DFT results

Task: estimate the ωB97X-D3(BJ) result for the product complex of the gas-phase silylation SiH3N(CH3)2 + SiH2Cl2 → SiH3SiHCl2 + HN(CH3)2 (singlet).
Answer: distance between the Si and N atoms whose bond is broken in the reaction 3.28 Å, Mayer bond order (MBO) of the Si–N bond cleaved during the reaction 0.00, distance between the H and Si atoms whose bond is broken in the reaction 2.59 Å, Mayer bond order (MBO) of the H–Si bond cleaved during the reaction 0.00, Si–Si distance (bond formed in the reaction) 2.32 Å and Si–Si Mayer bond order (bond formed in the reaction) 0.93

Q: What does HSE06 on r²SCAN geometries give for an O atom (bonded to 1 In, 2 Ga and 1 Zn; 2.75 Å from the defect) at interstitial H (charge +1; as a hydroxyl; nearest metals Ga at 2.5 Å, Ga at 2.6 Å, In at 2.6 Å, In at 2.7 Å and In at 2.7 Å) in amorphous InGaZnO4 quenched at 3 K/ps (remark: such values missed their lab check; a learned potential made the glass)?
A: The ¹⁷O C_Q is 2.62 MHz.

Task: estimate the ωB97X-D3(BJ) result for gaseous IrHCl3⁺ (singlet, cation of: trichlorohydridoiridium).
Answer: ZPE 0.348 eV, lowest vibrational frequency in the harmonic approximation 117 cm-1 and ω_max (harmonic) 2508 cm-1

Task: estimate the rev-vdW-DF2 result for solid SbCl5 (molecular crystal, space group C2221) (remark: this method missed its lab check on differences between like compounds; probably too high, as the crystal has no thermal expansion or disorder).
Answer: entropy of sublimation at 298 K and 1 bar 147 J/(mol K)

Task: estimate the B3LYP-D4/C-PCM result for the second intermediate in the aqueous cleavage of the Si-O bond of SiF3-OH by OH⁻ (3 further explicit waters, etchant at 1 mol/L, associative path; at this point: adduct).
Answer: Si–O_LG distance (LG: leaving group) 1.742 Å

Q: What does r²SCAN on r²SCAN+rVV10 geometries give for a t-HfO2 (001) slab in vacuum (P42/nmc, 4 cation layers) (indexed on a 3.6 × 3.6 × 5.2 Å cell, with 2 H2O taken up on each face per 25 Å² cell) (remark: not checked against measurements; the film left that phase as it relaxed, and what it became depends on the search)?
A: The surface excess energy per unit area relative to the parent crystal and gaseous H2O at 0 K, averaged over both sides is -0.316 J/m2 and the energy measured from the monoclinic (P21/c) bulk and a reservoir of free H2O at 0 K is 22.3 meV per cation.

Task: estimate the ωB97M-V/SMD//B3LYP-D4 result for aqueous-phase Si–N bond cleavage by H2O in the silicon nitride model cluster Si(OH)3-NH2 (no further explicit waters, etchant at 1 mol/L, associative path) (remark: this method missed its lab check).
Answer: Gibbs free energy of the reactant complex relative to the separated reactants at 25 °C 7.2 kJ/mol, G_rel of the Si–O bond-forming, H-transfer transition state TS1 (25 °C, zero at separated reactants) 90.2 kJ/mol, ΔG(INT) vs. separated reactants (adduct, 25 °C) -11.9 kJ/mol, ΔG of TS2 vs. separated reactants (Si–N cleavage, 25 °C) -2.3 kJ/mol and ΔG of the product complex vs. separated reactants (25 °C) -39.4 kJ/mol

Q: What does DD-PBE0 on HSE06 geometries give for a N_i-N_i pair in 4H-SiC [P63mc, #186] (4H polytype, charge -1, spin 1/2, about C1 symmetry, nucleus: N with 1 C at 1.38 Å and 3 Si at 1.80 to 2.01 Å, part of the defect and with the most spin) (remark: this charge is never the stable one)?
A: The isotropic hyperfine parameter A_iso of ¹⁴N is 11.2 MHz, the nitrogen-14 anisotropic hyperfine parameter (A∥ − a)/2 is 20.7 MHz, the e²Qq/h (¹⁴N) is -3.64 MHz and the ∫(ρ↑ − ρ↓) dV over the atom's Voronoi cell is 0.352 electrons.

Task: estimate the r2SCAN result for interstitial W in alpha-Al2O3 [R-3c] (charge 0, atom: O with 4 Al at 1.85 to 2.21 Å and 1 W at 2.20 Å, 2.2 Å from the defect).
Answer: ground-state Bader charge of O -1.64 e and shift in the QTAIM atomic charge of O from its value in the defect-free crystal 0.03 e

Q: What does transition-state theory on HSE06-D3(BJ)//r²SCAN+rVV10 give for the reaction Mo(C6H6)2 → Mo(C6H6)* + C6H6 on amorphous WO3 with 4.1 OH/nm² (model of the native oxide on W) (1.46 nm² cell, gas at 10 Pa) (remark: r2SCAN+rVV10 missed its lab check on sticking probabilities; a lower path may exist; an electron probably moves on adsorption; an upper limit; from a constrained structure, not a true saddle; its electronic state is in doubt; may be too low, as electrons probably enter the slab's coarsely sampled conduction band; one patch of a glass that a learned potential made; the adsorbed molecule is an ion; with estimated vibrations)?
A: The Arrhenius activation energy referenced to the adsorbed state at 250 °C is 1.42 eV and the log10 of the first-order rate constant for reaction of the adsorbed species, in s⁻¹, at 250 °C is -1.3.

Task: estimate the LAK result for Cu3Au-type LiAu3 (r2SCAN structure).
Answer: specific Sharvin conductance, (001) plane 0.647 ×10¹⁵ S/m², specific Sharvin conductance, (110) plane 0.687 ×10¹⁵ S/m² and specific Sharvin conductance, (111) plane 0.690 ×10¹⁵ S/m²

Task: estimate the r²SCAN+rVV10 result for the etch step (*Ge)(*Si)SiF2 + HF(g) → (*Si)SiF3 + *GeH (HF breaking the Si-Ge back bond; once the site has reacted with 1 HF) on 2×1-reconstructed Si0.5Ge0.5(100) surface, one H per dimer atom (at a site where one Si atom starts bonded to F at 1.60, F at 1.60, Si at 2.35, Ge at 2.38 Å, 1.22 nm² cell) (remark: one random arrangement of the alloy).
Answer: zero-point vibrational energy correction to the barrier from the adsorbed state -0.12 eV, zero-point energy correction to the transition-state energy, relative to the separated reactants -0.07 eV, ZPE correction to the adsorption energy before reaction 0.05 eV and ΔZPE of reaction (separated reactants → product) 0.03 eV

Q: What does DD-RSH-CAM give for interstitial C in ScAl7N8 [Cm] (an ordered alloy) (remark: a lower state may be missing; this method missed its lab check)?
A: The (1+/0) charge transition level above the VBM is 3.35 eV, the (1+/0) charge transition level below the CBM is 2.66 eV, the (0/1−) charge transition level above the VBM is 4.13 eV, the (0/1−) charge transition level below the CBM is 1.88 eV, the (1−/2−) charge transition level above the VBM is 4.65 eV and the (1−/2−) charge transition level below the CBM is 1.36 eV.

Task: estimate the HSE06 result for an O dangling bond (backed by one Si) with added H near the interface of SiO2 on Si(111) (4.2 Å into the amorphous SiO2 from interface 1) (remark: one site in one model; shallow levels aren't counted; a lower structure may be missing).
Answer: thermodynamically stable charge state across the entire band gap of Si 0.00 e

Q: What does r²SCAN ΔSCF on r²SCAN+rVV10 geometries give for a C atom (bonded to H, 2 C and Ru, and to W of the surface; one of 2 alike) of intact adsorbed Ru(EtCp)2 on uncovered (110) face of tungsten (coverage 0.88 per nm²) (remark: not checked against measurements; partly dissociated, with a bond stretched by over 18%)?
A: The C 1s chemical shift ΔEb against C with H, 2 C and Ru neighbours (the heavy ones at 1.43, 1.43 and 2.18 Å) in Ru(EtCp)2 vapour, corrected by adding the work function of the adsorbate-free substrate is -0.50 eV, the initial-state part of the C 1s shift (relative to C bonded to H, 2 C and Ru in gaseous Ru(EtCp)2, 1.43, 1.43 and 2.18 Å from its heavy neighbours, after adding the adsorbate-free surface's work function) is 1.84 eV and the final-state (screening) part of the C 1s shift (relative to C bonded to H, 2 C and Ru in gaseous Ru(EtCp)2, 1.43, 1.43 and 2.18 Å from its heavy neighbours, after adding the adsorbate-free surface's work function) is -2.34 eV.

Q: What does r²SCAN+rVV10//rev-vdW-DF2 give for the SiH3OCH(CH2N(CH3)2)(CH3) surface species on copper (111) (remark: the same calculation in rev-vdW-DF2 missed its lab check on binding energies; some starts fell apart, so it may be short-lived)?
A: The G_ads (harmonic), 10 Pa, 200 °C is 0.44 eV, the G_ads (harmonic), 10 Pa, 300 °C is 0.69 eV and the G_ads (harmonic), 10 Pa, 400 °C is 0.94 eV.

Q: What does PBE0-D3(BJ)/SMD//B3LYP-D4 with no outer waters give for the aqueous equilibrium [HfF3(H2O)5]⁺ + F⁻ ⇌ [HfF4(H2O)2] + 3 H2O (remark: the same calculation in ωB97M-V/SMD missed its lab check; the method's mean absolute error on like measurements is 8.8 log units; a structure keeps a stray imaginary mode)?
A: The log K for binding at 25 °C is 26.5.

Q: What does binary-encounter-Bethe (BEB) theory on Hartree-Fock orbitals with an ωB97M-V threshold give for gaseous Sn(NMe2)2 (name: bis(dimethylamido)tin) (remark: not checked against measurements)?
A: The ⟨σ_ion v⟩ for Maxwellian electrons at kT_e = 2 eV is 1e-15 m³/s, the ⟨σ_ion v⟩ for Maxwellian electrons at kT_e = 3 eV is 6.2e-15 m³/s, the ⟨σ_ion v⟩ for Maxwellian electrons at kT_e = 5 eV is 3.2e-14 m³/s and the ⟨σ_ion v⟩ for Maxwellian electrons at kT_e = 10 eV is 1.5e-13 m³/s.

Task: estimate the ωB97X-D3(BJ) result for the reactant complex of the gas-phase ligand exchange Ni(CH2CHCH2)Cp + AlI3 → NiCpI + Al(CH2CHCH2)I2 (singlet).
Answer: S − S(separated reactants) at 298 K and 1 bar -169.9 J/(mol K) and q_Hirshfeld (first reactant fragment) 0.30 e

Task: estimate the r²SCAN on r²SCAN+rVV10 geometries result for the (100) 180° DW in the tetragonal phase of PbTi0.667Zr0.333O3 (one random arrangement of 180 sites) (remark: not checked against measurements; the walls aren't all flat; the path didn't fully converge).
Answer: mean ΔEDW,mig (flat wall, single step) 53 mJ/m²

Task: estimate the rev-vdW-DF2//r²SCAN+rVV10 result for the etch step (*O)2SiF2 + CH2F2(g) → (*O)SiF3 + *OCH2F (CH2F2 breaking the Si-O back bond; once the site has reacted with 1 HF) on amorphous SiO2 surface bearing 4.1 OH per square nanometer (at the Si that starts bonded to F at 1.57, F at 1.58, O at 1.60 and O at 1.61 Å, whose 1.61 Å bond breaks, 1.45 nm² cell) (remark: r2SCAN+rVV10 missed its lab check on barriers; one patch of a glass that a learned potential made; one site of one small amorphous model; the surface is metastable, as it has a lower form).
Answer: activation barrier relative to the adsorbed reactants 2.24 eV, TS energy relative to isolated reactants 1.79 eV and backward barrier 2.20 eV

Task: estimate the r2SCAN result for Cl at the coincidence interface of Mo(110) with N-terminated TiN(111) (one solute atom per 0.98 nm², matched at 14:13 surface cells, rotated by 0.8°, TiN strained by 0.2% and -2.7%) (remark: this method missed its lab check; an idealized interface, with no sites tried inside the TiN; the fracture surfaces are metastable).
Answer: Rice-Wang embrittlement energy per solute atom, signed negative for embrittlers and positive for cohesion enhancers, solute ending up on the TiN fracture surface -3.50 eV and ΔW_sep (solute on the TiN fracture surface) -0.57 J/m2

Q: What does transition-state theory on RPBE//r²SCAN+rVV10 give for the reaction S (adatom) + Si (top layer) → S (top layer) + Si (adatom) (an adatom's exchange into the top layer) on 2×1-reconstructed clean Si(001) (2.36 nm² cell) (remark: not checked against measurements; a bare dimer is flat rather than buckled in some state; its electronic state is in doubt)?
A: The log₁₀ of the first-order rate constant for barrier crossing at 400 °C, in s⁻¹ is -0.6, the log₁₀ of the first-order rate constant for barrier crossing at 600 °C, in s⁻¹ is 2.5, the log₁₀ of the first-order rate constant for barrier crossing at 800 °C, in s⁻¹ is 4.5 and the log₁₀ of the first-order rate constant for barrier crossing at 1000 °C, in s⁻¹ is 5.9.

Q: What does ωB97X-D3(BJ) give for gaseous SnClI (name: chloroiodotin)?
A: The Hirshfeld charge of the tin atom is 0.42 e, the Hirshfeld charge of the chlorine atom is -0.25 e and the Hirshfeld charge of the iodine atom is -0.17 e.

Q: What does rev-vdW-DF2 give for an adlayer of atomic N on Ni(111) (0.85 nm² cell) (remark: not checked against measurements; lies above a mixture of thinner and denser layers in rev-vdW-DF2)?
A: The average formation energy per adsorbate at a coverage of 11.8 nm⁻², relative to gas-phase N2 is 0.24 eV and the average formation energy per adsorbate at a coverage of 17.7 nm⁻², relative to gas-phase N2 is 1.21 eV.

Q: What does ωB97M-V/SMD//B3LYP-D4 with 12 explicit outer waters give for the aqueous equilibrium [In(H2O)6]³⁺ + HS⁻ ⇌ [In(HS)(H2O)5]²⁺ + H2O (ligand, in any protonation state: sulfide) (remark: this method missed its lab check; the method's mean absolute error on like measurements is 1.8 log units)?
A: The log K for binding at 25 °C is 9.7 and the ΔrG° at 25 °C is -55.4 kJ/mol.

Q: What does PBEsol give for a V_Ti-Zn_Ti pair in hcp Ti (in the lowest form on its migration path) (remark: a rival form or path lies close; this method missed its lab check)?
A: The relaxation volume is -10.2 Å^3.

Task: estimate the HSE06 result for Fe_i in β-Si3N4 (charge -2, spin 1, about Cs symmetry, nucleus: Si with 4 N at 1.80 to 1.82 Å and 1 Fe at 2.42 Å, 2.42 Å from the atom with the most spin).
Answer: ∫(ρ↑ − ρ↓) dV over the atom's Voronoi cell -0.071 electrons, site-projected net spin of s character (PAW sphere) -0.012 electrons, Np↑ − Np↓ in the atom's PAW sphere -0.020 electrons and d-projected spin magnetization within the atom's PAW sphere -0.010 electrons

Q: What does B2GP-PLYP-D3(BJ)//ωB97X-D3(BJ) give for the gas-phase ion-pair formation e⁻ + TiCpF2 → TiF2⁺ + Cp⁻ + e⁻ (remark: not checked against measurements)?
A: The thermodynamic threshold energy at 0 K is 10.26 eV.

Task: estimate the B2GP-PLYP-D3(BJ)//ωB97X-D3(BJ) result for the gas-phase dissociative electron attachment e⁻ + iPr-amd → CH3CHNC(CH3)NCH(CH3)2⁻ + CH3 (parent molecule: the neutral radical of the N,N'-diisopropylacetamidinato ligand) (remark: not checked against measurements).
Answer: thermodynamic threshold energy at 0 K 0.92 eV

Task: estimate the harmonic transition-state theory on optB88-vdW//rev-vdW-DF2 result for the elementary step CHOH* → HCO* + H* at the Co/Si-terminated (100) surface of CoSi (remark: the same calculation in rev-vdW-DF2 missed its lab check on barriers).
Answer: lg(k_fwd/s⁻¹) at 200 °C 10.4, lg(k_fwd/s⁻¹) at 300 °C 10.9, lg(k_fwd/s⁻¹) at 400 °C 11.3 and 300 °C reverse rate constant per site at unit coverages, log10(k/s⁻¹) 6.0

Task: estimate the r²SCAN+rVV10//rev-vdW-DF2 result for the reaction Al(N(CH3)2)* → Al* + N(CH3)2* on Al/Ni-terminated NiAl(110) precovered with 6.4 O per nm² (0.94 nm² cell) (remark: the same calculation in rev-vdW-DF2 missed its lab check on clean surfaces' barriers; the surface itself rearranges; the search may have missed a lower arrangement of the layer).
Answer: activation barrier relative to the adsorbed reactant 1.83 eV, reverse barrier referenced to the products adsorbed separately 0.85 eV and ETS(covered) − ETS(clean), both relative to the gas phase -0.37 eV